First-principles data

P at the grain boundary of a Σ7 (321)[-111] symmetric tilt bicrystal of bcc Mo, on Mo sites, solute coverage 1.08 atoms/nm² by DFT-r2SCAN => shortest P–Mo interatomic distance 2.43 Å, q_Bader(P solute) -1.12 e, expansion normal to the boundary relative to the clean boundary -0.09 Å